According to ωB97M-V//ωB97X-D3(BJ), the gas-phase ion-pair formation e⁻ + GeCl2(NEt2) → GeCl2⁻ + NEt2⁺ (rearranged) + e⁻ (remark: not checked against measurements) has a thermochemical threshold at 0 K of 4.80 eV.